{"compound": "Ti3SiC2", "space_group": "P63/mmc", "system": "manganese diffusion by exchange with a vacancy, substituting for Si, as a complex with a vacant Si site", "method": "RPBE on r²SCAN geometries", "remark": "the same calculation in r2SCAN missed its lab check", "activation energy of diffusion at a fixed vacancy concentration [eV]": 0.78}
{"compound": "IrO2", "space_group": "P42/mnm", "system": "iron diffusion by exchange with a vacancy, substituting for Ir, as a complex with a vacant Ir site", "method": "optB86b-vdW on r²SCAN geometries", "remark": "the same calculation in r2SCAN missed its lab check; a saddle isn't fully relaxed; a lower path may be missing", "activation energy of diffusion at a fixed vacancy concentration [eV]": 3.88}
{"compound": "Al3Ru2", "space_group": "I4/mmm", "system": "bismuth diffusion by exchange with a vacancy, substituting for Al, as a complex with a vacant Al site", "method": "PBEsol on r²SCAN geometries", "remark": "the same calculation in r2SCAN missed its lab check; an upper bound", "activation energy of diffusion at a fixed vacancy concentration [eV]": 0.95}
{"compound": "Nb2N", "space_group": "P-31m", "system": "Sb migration by the vacancy mechanism, on Nb's site, paired with a vacancy of Nb", "method": "PBEsol on r²SCAN geometries", "remark": "the same calculation in r2SCAN missed its lab check", "activation energy of diffusion at a fixed vacancy concentration [eV]": 2.65}
{"compound": "ZrB2", "space_group": "P6/mmm", "system": "Be migration by the vacancy mechanism, on Zr's site, paired with a vacancy of Zr", "method": "PBEsol on r²SCAN geometries", "remark": "the same calculation in r2SCAN missed its lab check; may not be converged with the cell's size; an upper bound", "activation energy of diffusion at a fixed vacancy concentration [eV]": 4.44}
{"compound": "TiTaN2", "space_group": "I41/amd", "system": "Pt migration by the vacancy mechanism, an ordered alloy, on N's site, paired with a vacancy of N", "method": "optB86b-vdW on r²SCAN geometries", "remark": "the same calculation in r2SCAN missed its lab check", "activation energy of diffusion at a fixed vacancy concentration [eV]": 2.32}
{"compound": "ZrSi2", "space_group": "Cmcm", "system": "Cu migration by the vacancy mechanism, on Si's site, paired with a vacancy of Si, axes c < a < b", "method": "PBEsol on r²SCAN geometries", "remark": "the same calculation in r2SCAN missed its lab check", "activation energy of diffusion at a fixed vacancy concentration [eV]": 1.44}
{"compound": "AlV2C", "space_group": "P63/mmc", "system": "platinum diffusion by exchange with a vacancy, substituting for Al, as a complex with a vacant Al site", "method": "RPBE on r²SCAN geometries", "remark": "the same calculation in r2SCAN missed its lab check", "activation energy of diffusion at a fixed vacancy concentration [eV]": 0.91}
{"compound": "AlOs", "space_group": "Pm-3m", "system": "sodium diffusion by exchange with a vacancy, substituting for Os, as a complex with a vacant Os site", "method": "optB86b-vdW on r²SCAN geometries", "remark": "the same calculation in r2SCAN missed its lab check; an upper bound", "activation energy of diffusion at a fixed vacancy concentration [eV]": 2.49}
{"compound": "TaN", "space_group": "P-6m2", "system": "hafnium diffusion by exchange with a vacancy, substituting for Ta, as a complex with a vacant Ta site", "method": "RPBE on r²SCAN geometries", "remark": "the same calculation in r2SCAN missed its lab check", "activation energy of diffusion at a fixed vacancy concentration [eV]": 3.40}
{"compound": "Ni3Si", "space_group": "Pm-3m", "system": "niobium diffusion by exchange with a vacancy, substituting for Ni, as a complex with a vacant Ni site", "method": "optB86b-vdW on r²SCAN geometries", "remark": "the same calculation in r2SCAN missed its lab check; an upper bound", "activation energy of diffusion at a fixed vacancy concentration [eV]": 0.60}
{"compound": "RuAl", "space_group": "Pm-3m", "system": "Hf migration by the vacancy mechanism, starting from Hf on Ru's site and a vacancy of Ru, whose lowest pair has Hf moved to Al's site", "method": "PBEsol on r²SCAN geometries", "remark": "the same calculation in r2SCAN missed its lab check; an upper bound", "activation energy of diffusion at a fixed vacancy concentration [eV]": 2.23}
{"compound": "TiAl3", "space_group": "I4/mmm", "system": "Y migration by the vacancy mechanism, on Al's site, paired with a vacancy of Al", "method": "PBEsol on r²SCAN geometries", "remark": "the same calculation in r2SCAN missed its lab check", "activation energy of diffusion at a fixed vacancy concentration [eV]": 0.96}
{"compound": "MoC", "space_group": "P-6m2", "system": "W migration by the vacancy mechanism, on Mo's site, paired with a vacancy of Mo", "method": "RPBE on r²SCAN geometries", "remark": "the same calculation in r2SCAN missed its lab check", "activation energy of diffusion at a fixed vacancy concentration [eV]": 3.30}
{"compound": "Al3Ni2", "space_group": "P-3m1", "system": "copper diffusion by exchange with a vacancy, substituting for Ni, as a complex with a vacant Ni site", "method": "r²SCAN", "remark": "this method missed its lab check", "activation energy of diffusion at a fixed vacancy concentration [eV]": 2.82}
{"compound": "IrSi", "space_group": "Pnma", "system": "iron diffusion by exchange with a vacancy, substitutional on the Ir site, paired with an Ir vacancy, b < a < c setting", "method": "RPBE on r²SCAN geometries", "remark": "the same calculation in r2SCAN missed its lab check; an upper bound", "activation energy of diffusion at a fixed vacancy concentration [eV]": 2.57}
{"compound": "AlRh", "space_group": "Pm-3m", "system": "platinum diffusion by exchange with a vacancy, substituting for Al, as a complex with a vacant Al site", "method": "r²SCAN", "remark": "this method missed its lab check; an upper bound", "activation energy of diffusion at a fixed vacancy concentration [eV]": 2.68}
{"compound": "MoSi2", "space_group": "I4/mmm", "system": "rhodium diffusion by exchange with a vacancy, substituting for Mo, as a complex with a vacant Mo site", "method": "optB86b-vdW on r²SCAN geometries", "remark": "the same calculation in r2SCAN missed its lab check; may not be converged with the cell's size; an upper bound", "activation energy of diffusion at a fixed vacancy concentration [eV]": 5.47}
{"compound": "Nb4N3", "space_group": "I4/mmm", "system": "potassium diffusion by exchange with a vacancy, substituting for Nb, as a complex with a vacant Nb site", "method": "r²SCAN", "remark": "this method missed its lab check", "activation energy of diffusion at a fixed vacancy concentration [eV]": 3.52}
{"compound": "ScAl", "space_group": "Pm-3m", "system": "Ru migration by the vacancy mechanism, on Al's site, paired with a vacancy of Al", "method": "optB86b-vdW on r²SCAN geometries", "remark": "the same calculation in r2SCAN missed its lab check; the whole cell distorts, so it may depend on the cell's size; an upper bound", "activation energy of diffusion at a fixed vacancy concentration [eV]": 2.50}
{"compound": "ZrC", "space_group": "Fm-3m", "system": "iron diffusion by exchange with a vacancy, substituting for C, as a complex with a vacant C site", "method": "r²SCAN", "remark": "this method missed its lab check", "activation energy of diffusion at a fixed vacancy concentration [eV]": 2.21}
{"compound": "IrAl", "space_group": "Pm-3m", "system": "Fe migration by the vacancy mechanism, on Al's site, paired with a vacancy of Al", "method": "RPBE on r²SCAN geometries", "remark": "the same calculation in r2SCAN missed its lab check", "activation energy of diffusion at a fixed vacancy concentration [eV]": 2.59}
{"compound": "Mo2C", "space_group": "Pbcn", "system": "silicon diffusion by exchange with a vacancy, Mo-site substitution plus Mo vacancy, a < c < b cell convention", "method": "r²SCAN", "remark": "this method missed its lab check", "activation energy of diffusion at a fixed vacancy concentration [eV]": 2.17}
{"compound": "MoP", "space_group": "P-6m2", "system": "potassium diffusion by exchange with a vacancy, substituting for Mo, as a complex with a vacant Mo site", "method": "PBEsol on r²SCAN geometries", "remark": "the same calculation in r2SCAN missed its lab check; a structure wasn't relaxed in its final electronic state; an upper bound", "activation energy of diffusion at a fixed vacancy concentration [eV]": 3.66}